First-principles data

gaseous Te(NEtMe)2 (name: bis(ethylmethylamido)tellurium) was studied in binary-encounter-Bethe (BEB) theory on Hartree-Fock orbitals with an ωB97M-V threshold (remark: not checked against measurements), where its Maxwellian-averaged ionization rate coefficient at an electron temperature of 2 eV equals 1.2e-15 m³/s, its Maxwellian-averaged ionization rate coefficient at an electron temperature of 3 eV equals 7.1e-15 m³/s, its Maxwellian-averaged ionization rate coefficient at an electron temperature of 5 eV equals 3.9e-14 m³/s and its Maxwellian-averaged ionization rate coefficient at an electron temperature of 10 eV equals 1.8e-13 m³/s.

Within binary-encounter-Bethe (BEB) theory on G0W0 levels//ωB97X-D3(BJ), gaseous Mo(C2H4)(CO)3 (name: tricarbonyl(ethylene)molybdenum) (remark: not checked against measurements) is found to have a Maxwellian-averaged ionization rate coefficient at an electron temperature of 2 eV of 1.2e-15 m³/s, a Maxwellian-averaged ionization rate coefficient at an electron temperature of 3 eV of 6.8e-15 m³/s, a Maxwellian-averaged ionization rate coefficient at an electron temperature of 5 eV of 3.5e-14 m³/s and a Maxwellian-averaged ionization rate coefficient at an electron temperature of 10 eV of 1.6e-13 m³/s.

Within binary-encounter-Bethe (BEB) theory on G0W0 levels//ωB97X-D3(BJ), gaseous NI2 (name: nitrogen diiodide) (remark: not checked against measurements) is found to have a Maxwellian-averaged ionization rate coefficient at an electron temperature of 2 eV of 6.5e-16 m³/s, a Maxwellian-averaged ionization rate coefficient at an electron temperature of 3 eV of 4.6e-15 m³/s, a Maxwellian-averaged ionization rate coefficient at an electron temperature of 5 eV of 2.5e-14 m³/s and a Maxwellian-averaged ionization rate coefficient at an electron temperature of 10 eV of 1.1e-13 m³/s.

Within binary-encounter-Bethe (BEB) theory on Hartree-Fock orbitals with an ωB97M-V threshold, gaseous BrO2 (name: bromine dioxide) (remark: not checked against measurements; its ionization threshold is unsure) is found to have a Maxwellian-averaged ionization rate coefficient at an electron temperature of 2 eV of 6.4e-17 m³/s.

gaseous Ru(C6H6) (name: (benzene)ruthenium) was studied in binary-encounter-Bethe (BEB) theory on G0W0 levels//ωB97X-D3(BJ) (remark: not checked against measurements), where its Maxwellian-averaged ionization rate coefficient at an electron temperature of 2 eV equals 3e-15 m³/s, its Maxwellian-averaged ionization rate coefficient at an electron temperature of 3 eV equals 1.4e-14 m³/s, its Maxwellian-averaged ionization rate coefficient at an electron temperature of 5 eV equals 5.6e-14 m³/s and its Maxwellian-averaged ionization rate coefficient at an electron temperature of 10 eV equals 2.1e-13 m³/s.

Within binary-encounter-Bethe (BEB) theory on G0W0 levels//ωB97X-D3(BJ), gaseous MoF5(NHMe) (name: pentafluoro(methylamido)molybdenum) (remark: not checked against measurements) is found to have a Maxwellian-averaged ionization rate coefficient at an electron temperature of 2 eV of 8.2e-17 m³/s, a Maxwellian-averaged ionization rate coefficient at an electron temperature of 3 eV of 1.1e-15 m³/s, a Maxwellian-averaged ionization rate coefficient at an electron temperature of 5 eV of 1e-14 m³/s and a Maxwellian-averaged ionization rate coefficient at an electron temperature of 10 eV of 7.2e-14 m³/s.

Within binary-encounter-Bethe (BEB) theory on G0W0 levels//ωB97X-D3(BJ), gaseous Al(NEt2) (name: (diethylamido)aluminium) (remark: not checked against measurements) is found to have a Maxwellian-averaged ionization rate coefficient at an electron temperature of 2 eV of 1.1e-15 m³/s, a Maxwellian-averaged ionization rate coefficient at an electron temperature of 3 eV of 6.3e-15 m³/s, a Maxwellian-averaged ionization rate coefficient at an electron temperature of 5 eV of 3.2e-14 m³/s and a Maxwellian-averaged ionization rate coefficient at an electron temperature of 10 eV of 1.4e-13 m³/s.

Within binary-encounter-Bethe (BEB) theory on G0W0 levels//ωB97X-D3(BJ), gaseous NiH(acac) (name: (acetylacetonato)hydridonickel) (remark: not checked against measurements) is found to have a Maxwellian-averaged ionization rate coefficient at an electron temperature of 2 eV of 4.3e-16 m³/s, a Maxwellian-averaged ionization rate coefficient at an electron temperature of 3 eV of 3.3e-15 m³/s, a Maxwellian-averaged ionization rate coefficient at an electron temperature of 5 eV of 2.2e-14 m³/s and a Maxwellian-averaged ionization rate coefficient at an electron temperature of 10 eV of 1.2e-13 m³/s.